DFT results

Q: What does DFT-PBEsol give for Cr3B2 (P4/mbm)?
A: The C33 is 547.3 GPa, the C44 is 238.5 GPa, the Poisson's ratio (Voigt–Reuss–Hill average) is 0.224, the aggregate compressional wave velocity VP is 9.493 km/s, the polycrystalline shear wave velocity is 5.661 km/s and the elastic Debye temperature θD is 907.2 K.

Task: estimate the HISS result for the (001) surface of CoAsTe (P213) (5.9 Å film).
Answer: CBM depth below vacuum 4.17 eV